Computed values

| Formula | Theory | Separation work [J/m²] | Shortest interatomic distance across the interface [Å] | Contact potential difference Φ(Al) − Φ(Ho) [eV] |
|---|---|---|---|---|
| Al(111) on a Ho(0001) substrate, lattice match 2 | r2SCAN+rVV10 | 2.68 | 2.85 | 0.783 |